Q: What does HSE give for the (010) surface of Ca2ZnNAs in P21/m (7.6 Å film)?
A: The computed lowest direct band-gap energy E_dir is 1.679 eV.

Task: estimate the HSE06+D3 result for MgB2F8 in C2/m (remark: doubtful).
Answer: computed lowest direct band-gap energy E_dir 10.81 eV